Within PBE, TiC3O8 in Cmmm (remark: doubtful) is found to have a harmonic mean of the directional hole effective masses of 0.828 m_e.
Within PBEsol, HfSn3O8 in C222 (remark: doubtful) is found to have a harmonic mean of the directional hole effective masses of 3.003 m_e.